Crystal & Space group & Case & Method & Remark & Result \\
\hline
rutile GeO2 & P42/mnm & Nb_Ge center, spin state with total moment 0 μB for defect charge +1 and 1 μB for defect charge 0 & DFT-HSE06 & - & total mass-weighted distortion ΔQ (+1/0) 1.01 amu^½ Å; largest atomic displacement between the +1 and 0 charge states 0.06 angstrom \\
H-covered AlN(0001) surface & - & reaction B(C2H5)3(g) + H* → B(C2H5)2* + C2H6(g) (exchange with a surface group; the molecule's C atom bonds to the surface group's H atom, and the rest of the molecule stays on the surface) at a surface Al atom, H on 75% of the outermost-layer atoms, 1.00 nm² cell & r2SCAN+rVV10 & - & saddle-point distance R(C···H) of the bond formed in the reaction 1.40 angstrom; saddle-point distance R(B···C) of the bond broken in the reaction 1.96 angstrom; saddle-point distance R(Al···H) of the bond broken in the reaction 2.37 angstrom; imaginary wavenumber of the transition state (lower limit) 821 1/cm \\
wurtzite GaN & P63mc & N_i-Sc_Ga associate, charge +1, spin 1, about Cs symmetry, nucleus: Ga with 4 N at 1.90 to 1.98 Å, 2.71 Å from the atom with the most spin, mean of 2 alike & r2SCAN on HSE06 geometries & - & ⁶⁹Ga quadrupolar coupling constant CQ 45.0 MHz; net unpaired spin inside the atomic Voronoi polyhedron 0.036 electrons \\
reaction Ru(C6H6)(chd)* → Ru(C6H6)* + chd* on Al/Ru-terminated RuAl(110) & - & chd: 1,3-cyclohexadiene & rev-vdW-DF2 & this method puts whole depositions too far uphill & reaction energy at infinite separation of the adsorbed species -2.45 eV \\
4H-SiC & - & O_i-Ti_Si associate, 4H polytype, charge 0, on the C site with 4 Si at 1.88 to 1.90 Å and the Si site with 4 C at 1.88 to 1.89 Å, atom: O with 1 C at 1.41 Å, 1 Si at 1.62 Å and 1 Ti at 1.91 Å, part of the defect & r2SCAN ΔSCF & such values missed their lab check & O 1s core-level shift with respect to O_C in the +2 charge state -1.53 eV; initial-state contribution to the O 1s core-level shift relative to substitutional O on the C site in charge state +2 -2.28 eV; core-hole screening contribution to the O 1s binding-energy shift with respect to substitutional O_C with charge +2 0.75 eV \\
a-InGaZnO (In:Ga:Zn = 4:1:1) & - & O atom (bonded to 4 In at 2.09 to 2.27 Å), non-defective cell, melt-quench realization 7 & HSE06 on r2SCAN geometries & such values missed their lab check; a learned potential made the glass & NQCC C_Q for ¹⁷O -1.68 MHz \\
gaseous SnMe3(OMe) & - & name: methoxotrimethyltin & G0W0@ωB97X-D3(BJ)//ωB97X-D3(BJ) & - & binding energy of the occupied level numbered 1 from the HOMO, degenerate sets counted once 9.5 eV \\
oxygen vacancy near the a-SiO2/β-Ga2O3(-201) interface & - & 1.0 Å from interface 1 on the β-Ga2O3 side, 3-fold Ga-coordinated site & DFT-HSE06 & one site in one model; a metastable level; this method missed its lab check; includes rebonding & vertical level above valence band of β-Ga2O3 (charge +2 to +1) 4.39 eV; Franck-Condon shift in the final state of the +2 → +1 charge transition 1.76 eV; vertical level above valence band of β-Ga2O3 (charge +1 to +2) 0.60 eV; Franck-Condon shift in the final state of the +1 → +2 charge transition 2.03 eV; mass-weighted distortion ΔQ (+2/+1) 12.1 amu^½ Å \\
hydrogenated amorphous silicon carbon nitride (SiCN:H) with 21 at.% H (model composition Si46N32C26H28) & - & reaction Si-N + H2 → Si-H + H-N of one molecule with one Si-N bond, bond with min. ETS among those tested & r2SCAN+rVV10 & barely checked against measurements; the glass is a bond-switching model; this glass's gap and easiest reactions may be those of defects; probably about 0.2 eV too low, to judge by coupled cluster on molecules & reaction barrier measured from the molecule's most stable state beside the bond 0.75 eV \\
hexagonal La2O3 & - & Hf_La-Hf_La associate, most stable configuration of each charge state & DFT-HSE06 & depends on the cell's size; its two charges lie on unlike sites or axes; not checked against measurements & (0/-2) charge transition level above the VBM at +1.5% hydrostatic volume change 5.078 eV; CTL (0/-2) referenced to the valence band edge, -2% in-plane biaxial strain on (001) 5.293 eV; CTL (0/-2) referenced to the valence band edge, +2% in-plane biaxial strain on (001) 4.832 eV; (0/-2) charge transition level above the VBM at -1% strain under uniaxial stress along [100], most favorable defect orientation 5.107 eV \\
near-interface Ga dangling bond backed by three N, SiO2 on the polar faces of GaN & - & 0.7 Å into the GaN from interface 1, the Ga face, (0001), of GaN against SiO2, total charge 0, reaction: among the atoms of Ga-Cl + H2O, a step that breaks Ga-O, Ga-O and Ga-Cl and forms Ga-Cl, Ga-O and Ga-O & r2SCAN+rVV10 + transition-state theory with a kT/h prefactor & one path at one site in one model; a more direct path may be much lower; not checked against measurements & log10 k_fwd [s⁻¹] at 125 °C -3.9; log10 k_fwd [s⁻¹] at 400 °C 3.2; reverse rate per second, log10, at T = 125 °C -8.5; reverse rate per second, log10, at T = 400 °C 0.5 \\
non-crystalline Ga-Zn oxide of metal composition Ga:Zn = 1:5 & - & Ga atom (with a share of the trapped electrons; neighbours O at 1.91, 1.97 and 1.97 Å; nearest metal Zn at 2.44 Å; 1.59 Å from the defect) at an O vacancy (charge 0; the missing O was bonded to 1 Ga and 3 Zn; nearest metals Ga at 1.6 Å, Zn at 1.7 Å, Zn at 2.6 Å, Zn at 2.8 Å and Ga at 3.2 Å) & HSE06 on r2SCAN geometries & such values missed their lab check; a learned potential made the glass & ⁷¹Ga quadrupole coupling C_Q (eQV_zz/h) -28.8 MHz; ηQ 0.66 \\
non-crystalline Ga-Zn oxide of metal composition Ga:Zn = 1:2 & - & Zn atom (bonded to 4 O; 3.61 Å from the defect) at an O vacancy (charge 0; the missing O was bonded to 1 Ga and 3 Zn; nearest metals Ga at 1.4 Å, Zn at 2.0 Å, Zn at 2.4 Å, Zn at 2.5 Å and Ga at 3.4 Å) & LAK on r2SCAN geometries & such values missed their lab check; a learned potential made the glass; includes a lasting rearrangement of the glass & C_Q(⁶⁷Zn) 4.9 MHz \\
wurtzite AlN with Hf on 6.25% of the cation sites and compensating vacancies on 2.08% of the cation sites & - & (0001) film at +1% biaxial strain, one quasi-random Al44Hf3N48 cell, lowest unconstrained path found for polarization reversal in 48 formula units & HSE06 on r2SCAN+rVV10 geometries & - & calculated Eg (at the transition state) 3.82 eV \\
the reaction cyclo[C(CH2CH3)(SiCl2)CHCHCHCH]* → (EtCp)* + SiCl2* on Co/Si-terminated CoSi2(110) & - & - & optB88-vdW//rev-vdW-DF2 & not checked against measurements & reaction energy at infinite separation of the adsorbed species 0.05 eV \\
Cu2O & Pn-3m & Cl on O's site next to N on O's site, charge 0, atom: Cu with 1 O at 1.88 Å, 1 N at 1.89 Å, 5 Cu at 2.43 to 2.48 Å and 1 Cl at 2.80 Å, part of the defect & DFT-r2SCAN & - & ground-state Bader charge of Cu 0.45 e; shift in the QTAIM atomic charge of Cu from its value in the defect-free crystal -0.10 e \\
single Zr adatom on the Mo(100) surface & - & - & r2SCAN+rVV10 & this method missed its lab check on barriers; the slab's magnetism may be an artefact & activation energy for adatom hopping along the easiest direction 0.717 eV \\
a-InGaZnO (In:Ga:Zn = 1:3:6) & - & Zn atom (bonded to 5 O; 3.27 Å from the defect) at interstitial H (charge +1; as a hydroxyl; nearest metals Ga at 2.4 Å, Zn at 2.6 Å, Zn at 2.6 Å, Ga at 2.8 Å and Zn at 3.1 Å) & LAK on r2SCAN geometries & such values missed their lab check; a learned potential made the glass & C_Q(⁶⁷Zn) 11.6 MHz \\
ordered Hf0.5Zr0.5O2 & Pc & Sc_Hf-C_O associate, ordered phase of the alloy, minimum-energy defect configuration at each q & DD-r2SCAN & the pair may not be bound; not checked against measurements & relaxation volume of the defect with charge -3, electron chemical potential at the VBM 11.2 Å³; relaxation volume in charge state -3 with the Fermi level at the conduction band minimum 4.7 Å³; gradient of formation energy against tensile biaxial strain, (001) plane, charge -3, p-type limit (EF at VBM) -160 meV/%; first derivative of the defect formation energy with respect to tensile strain, [100] uniaxial stress, q = -3, Fermi level pinned at the top of the valence band 28 meV/% \\
non-crystalline SiO2 with F, in reconstructed form & - & one impact of a neutral 35 eV Ar atom, incident along the normal, aimed at a point 0.1 Å from the highest atom, which is F, on a line that passes 0.10 Å from F 0.8 Å above the top and 1.02 Å from Si 0.4 Å below the top, slab at 0 K, at the moment of the greatest force on the projectile & r2SCAN+rVV10 on r2SCAN geometries & not checked against measurements; one trajectory, not a mean; a learned potential made the glass & potential energy V (zero for the slab at rest with the projectile far away) 14.07 eV \\
intermediate species in the gas-phase formation of MoO2(SiHBrCl)Br from MoO2Br2 and SiHCl via insertion & - & 2S+1 = 1, both reactant-side and product-side bonds present & r2SCAN-D4//ωB97X-D3(BJ) & not checked against measurements & ΔH_298 with respect to the isolated reactants -153.3 kJ/mol \\
Cu & Fm-3m & free-standing 1.14 nm thick (110) film, 9 atomic layers, with 5.5 Cl atoms/nm² adsorbed in an ordered layer on the top face, 300 K, current along [1-10], by projection on atomic spheres & DFT-r2SCAN & - & G_ads/G_total (ballistic, adsorbed Cl) 1.7 %; layer-resolved ballistic conductance fraction (layer 1 from the top) 9.7 %; layer-resolved ballistic conductance fraction (layer 2 from the top) 9.8 %; layer-resolved ballistic conductance fraction (layer 3 from the top) 11.3 %; layer-resolved ballistic conductance fraction (layer 4 from the top) 11.0 %; layer-resolved ballistic conductance fraction (layer 5 from the top) 11.6 % \\
gaseous InBr3 & - & name: indium tribromide & binary-encounter-Bethe (BEB) theory on Hartree-Fock orbitals with an ωB97M-V threshold & this method missed its lab check & maximum of the total ionization cross section σ_ion(E) for electron collisions 15.0 Å² \\
reaction SiH3N(CH3)2* → N(CH3)2* + SiH3* on Si-terminated tetragonal MoSi2(112) precovered with 14.5 F per nm² & - & A = 1.24 nm² & optB88-vdW//rev-vdW-DF2 & the same calculation in rev-vdW-DF2 missed its lab check on clean surfaces' barriers; the surface itself rearranges; the layer has a lower arrangement that the search missed; the barrier may be too high, as the path starts above the reactants' lowest state; the layer rearranges into a higher form than its reference, and a lower one may exist; may include a further rebuilding of the surface & ETS − EIS, with the adsorbed reactant as initial state 2.85 eV \\
Mg migration along the Σ5 (210)[001] symmetric tilt grain boundary in fcc Al & - & - & DFT-r2SCAN & this method missed its lab check & activation enthalpy of diffusion in the [001] direction, including any defect formation enthalpy 1.16 eV; activation enthalpy of diffusion in the [1-20] direction, including any defect formation enthalpy 1.29 eV; activation energy difference relative to bulk diffusion, along the easiest direction -0.28 eV; lowest grain-boundary diffusion activation energy relative to bulk, including the segregation energy -0.70 eV \\
layered hexagonal AlN doped with 4.17 cat% Fe, held flat & - & 0 GPa, Al46Fe2N48 quasirandom supercell, single configuration & DFT (LDA) & not checked against measurements & energy relative to the wurtzite-type (B4) structure 165.4 meV per formula unit \\
non-crystalline In-Ga oxide of metal composition In:Ga = 2:1 & - & O atom (bonded to 1 In and 2 Ga at 1.83 to 2.12 Å), non-defective cell, melt-quench realization 3 & DFT-r2SCAN & such values missed their lab check; a learned potential made the glass & NQCC C_Q for ¹⁷O 4.76 MHz; ηQ 0.15 \\
Ti5Si3 & P63/mcm & one S atom captured by the Ti monovacancy, lowest in energy of the symmetry-distinct Ti sites, S–Ti coordination number 5 & PBEsol on rescaled r2SCAN geometries & not checked against measurements; includes the vacancy's move to another kind of site; a site further from the vacancy may bind it more & vacancy trapping energy of interstitial sulfur neglecting zero-point energy (positive when trapping is favorable) -0.55 eV; S–vacancy binding energy (relative to interstitial S, positive for attraction, with r2SCAN ZPE correction) -0.55 eV \\
gaseous RhF3 & - & - & PW6B95-D3(BJ)//ωB97X-D3(BJ) & - & spin-state splitting (singlet minus triplet) 39.1 kJ/mol \\
Ge vacancy near the Al2O3/Ge(001) interface & - & 0.6 Å into the Ge from interface 1, the upper (001) face of Ge against Al2O3, at a site bonded to 2 Ge + 2 O & DFT-HSE06 & one site in one model & net spin magnetic moment in charge state -2 0.00 μB; d_min(O-Ge) across the vacancy, q = -2 1.75 angstrom \\
gaseous ZnH(OH) & - & name: hydrido(hydroxo)zinc & G0W0@ωB97X-D3(BJ)//ωB97X-D3(BJ) & not checked against measurements & binding energy of the occupied level numbered 2 from the HOMO, degenerate sets counted once 11.5 eV; binding energy of the occupied level numbered 3 from the HOMO, degenerate sets counted once 12.4 eV; binding energy of the occupied level numbered 4 from the HOMO, degenerate sets counted once 15.2 eV; binding energy of the occupied level numbered 5 from the HOMO, degenerate sets counted once 17.7 eV; binding energy of the occupied level numbered 6 from the HOMO, degenerate sets counted once 18.2 eV; binding energy of the occupied level numbered 7 from the HOMO, degenerate sets counted once 29.8 eV \\
a-InGaZnO (In:Ga:Zn = 5:1:3) & - & Zn atom (bonded to 4 O at 1.89 to 2.12 Å), non-defective cell, melt-quench realization 5 & HSE06 on r2SCAN geometries & such values missed their lab check; a learned potential made the glass; the sign means little, as η is near 1 & C_Q(⁶⁷Zn) -24.0 MHz \\